Relaxed structures from a DFT study of these cases:
- bulk tetragonal (P42/nmc) Hf0.5Zr0.5O2; ordered alloy, clamped to the polar phase's lattice in its (100) plane, pseudocubic indices, fourfold axis in the plane along the polar phase's long axis
- bulk fcc Ir; stress-free
- a shorted capacitor of tetragonal (P42/nmc) Hf0.5Zr0.5O2 (100) between Ir(110) electrodes; 8 cation planes thick, ordered alloy, clamped to the polar phase's lattice, pseudocubic indices, fourfold axis in the plane along the polar phase's long axis, fcc Ir strained to fit the film, abrupt single-domain model

They can include metastable forms, forms that only their symmetry keeps from distorting, and reference structures, such as a clean host or a free molecule. Many lattices were held, and may come from another functional. Learned potentials proposed many of the starting structures, and made any amorphous part.

A periodic stack of film and electrode (24 Hf, 56 Ir, 96 O and 24 Zr atoms), relaxed in r2SCAN+rVV10 with its third lattice vector free:
200
Lattice="5.2453 0 0 0.0046 15.1053 0 0.3883 -4.9781 31.3556" pbc="T T T"
Hf 4.965 5.045 0.044
Zr 2.738 7.664 0.098
Hf 0.056 9.864 0.112
O 3.109 1.056 0.806
O 1 13.861 0.796
O 0.505 1.309 1.004
O 3.794 3.674 1.005
O 1.105 6.271 1.02
O 3.659 11.249 1.019
O 1.159 3.683 1.348
O 1.5 8.803 1.4
O 1.04 11.285 1.395
O 3.619 13.823 1.399
O 3.805 6.249 1.507
O 4.123 8.75 1.471
Zr 2.404 4.942 2.335
Hf 4.986 12.585 2.272
Zr 2.172 -0.022 2.38
Hf 4.979 2.671 2.51
Hf 0.099 7.446 2.526
Zr 2.515 10.167 2.588
O 0.549 14.03 3.436
O 3.782 1.314 3.484
O 1.165 1.414 3.585
O 1.685 6.406 3.587
O 3.505 3.865 3.717
O 4.009 11.503 3.686
O 0.821 3.906 3.814
O 0.872 8.858 3.832
O 1.363 11.396 3.831
O 3.126 14.084 3.906
O 4.323 6.563 4.046
O 3.454 9.083 4.003
Hf 4.799 0.08 4.87
Zr 2.289 2.532 4.926
Hf 5.07 10.152 4.988
Zr 2.58 7.585 5.055
Zr 2.424 12.585 5.088
Hf 5.056 5.07 5.18
O 3.284 1.186 6.05
O 0.649 1.352 6.136
O 1.286 13.896 6.18
O 0.979 6.293 6.298
O 0.897 11.34 6.323
O 3.545 11.34 6.258
O 3.986 13.862 6.256
O 1.409 3.783 6.368
O 4.012 3.76 6.354
O 3.58 6.299 6.399
O 1.512 8.778 6.367
O 4.162 8.851 6.361
Zr 2.397 -0.04 7.468
Hf 5.073 12.637 7.51
Hf 5.168 2.589 7.605
Zr 2.535 5.034 7.618
Hf 5.198 7.601 7.556
Zr 2.503 10.08 7.573
O 0.843 -1.184 8.737
O 3.463 -1.236 8.74
O 1.425 1.324 8.72
O 4.04 1.28 8.704
O 0.936 8.844 8.843
O 1.433 11.368 8.787
O 4.074 11.37 8.786
O 0.97 3.793 8.931
O 1.506 6.307 8.867
O 4.166 6.347 8.873
O 3.576 8.859 8.864
O 3.623 3.842 8.954
Hf 5.086 0.068 10.043
Zr 2.515 2.485 10.062
Hf 5.184 5.118 10.144
Zr 2.576 7.576 10.102
Hf 5.1 10.121 10.06
Zr 2.484 12.585 10.055
O 4.073 -1.243 11.232
O 1.403 -1.21 11.289
O 0.936 1.32 11.282
O 3.622 1.274 11.278
O 1.49 8.821 11.31
O 3.529 11.349 11.29
O 0.877 11.382 11.266
O 1.073 6.277 11.427
O 3.684 6.338 11.371
O 4.098 8.862 11.399
O 1.739 3.739 11.532
O 4.366 3.897 11.579
Zr 2.543 -0.003 12.47
Hf 5.243 7.623 12.526
Zr 2.471 10.13 12.612
Hf 5.151 12.664 12.598
Zr 2.745 5.075 12.729
Hf 0.241 2.638 12.764
O 1.549 11.64 13.612
O 3.6 -1.196 13.717
O 1.896 1.51 13.672
O 0.743 9.113 13.654
O 4.143 11.383 13.807
O 0.964 -1.056 13.889
O 4.232 6.441 13.88
O 1.55 6.391 14.014
O 4.455 1.452 14.124
O 1.243 3.851 14.127
O 3.858 3.97 14.112
O 3.372 8.934 14.076
Zr 2.494 12.711 15.018
Hf 4.931 9.991 15.143
Zr 2.846 2.51 15.228
Hf 5.316 5.211 15.171
Hf 5.286 0.04 15.32
Zr 2.642 7.499 15.348
O 3.978 -1.254 16.185
O 1.386 1.28 16.204
O 1.225 8.795 16.171
O 0.911 11.309 16.161
O 3.523 11.372 16.232
O 3.913 6.254 16.326
O 1.359 -1.292 16.573
O 4.515 3.877 16.673
O 1.272 6.213 16.718
O 3.928 8.84 16.661
O 4.01 1.318 16.788
O 1.909 3.611 16.796
Hf 4.965 -2.661 17.496
Hf 5.317 7.598 17.637
Zr 2.29 10.242 17.559
Zr 2.719 -0.065 17.652
Hf 0.435 2.574 17.779
Zr 3.081 4.901 17.9
O 4.042 10.915 18.532
O 1.4 11.817 18.544
O 1.173 0.83 18.623
O 4.141 -1.156 18.655
O 3.801 6.715 18.661
O 1.48 8.656 18.65
Ir 4.021 3.713 20.191
Ir 1.379 3.771 20.2
Ir 1.375 -0.052 20.432
Ir 4.006 -0.079 20.399
Ir 1.382 7.577 20.4
Ir 3.998 7.56 20.457
Ir 1.408 11.305 20.506
Ir 4.032 11.289 20.505
Ir 2.687 1.908 21.576
Ir 2.7 5.612 21.649
Ir 5.315 5.583 21.589
Ir 2.714 -1.922 21.743
Ir 5.322 1.868 21.668
Ir 5.329 -1.919 21.769
Ir 2.707 9.41 21.771
Ir 5.339 9.422 21.753
Ir 1.395 -0.014 23.076
Ir 4.012 -0.023 23.066
Ir 4.003 3.737 23.052
Ir 1.384 3.753 23.054
Ir 1.39 7.512 23.063
Ir 4.019 7.505 23.086
Ir 1.407 11.308 23.146
Ir 4.028 11.299 23.146
Ir 2.705 1.845 24.445
Ir 5.324 5.646 24.442
Ir 2.702 -1.898 24.528
Ir 5.322 -1.906 24.545
Ir 5.325 1.841 24.458
Ir 2.7 5.647 24.455
Ir 2.709 9.4 24.544
Ir 5.333 9.401 24.532
Ir 1.38 3.741 25.84
Ir 4.004 3.75 25.842
Ir 1.398 -3.811 25.944
Ir 4.024 -3.795 25.928
Ir 1.387 -0.05 25.906
Ir 4.014 -0.039 25.934
Ir 1.399 7.532 25.914
Ir 4.013 7.537 25.905
Ir 2.698 1.86 27.218
Ir 5.314 1.866 27.241
Ir 2.694 5.627 27.239
Ir 5.325 5.637 27.216
Ir 2.706 -1.938 27.337
Ir 5.329 9.421 27.318
Ir 5.337 -1.963 27.407
Ir 2.716 9.466 27.403
Ir 1.405 0.008 28.539
Ir 1.38 3.738 28.482
Ir 4.001 3.754 28.48
Ir 4.036 7.504 28.548
Ir 4.025 0.025 28.6
Ir 1.401 7.472 28.575
Ir 1.38 -3.838 28.808
Ir 4.013 -3.776 28.779
O 1.593 -0.828 30.349
O 1.273 6.391 30.303
O 4.242 8.404 30.343
O 3.934 1.089 30.373
O 4.007 4.245 30.443
O 1.374 3.34 30.456
Zr 2.301 -2.655 31.078
Hf 4.986 10.135 31.21
Zr 2.691 7.503 31.306
